Calculated properties

| Formula | Symmetry | Theory | net spin moment [μB per atom] |
|---|---|---|---|
| TiMn<sub>4</sub>Pd<sub>15</sub> | P4/mmm | DFT-r2SCAN | 0.00 |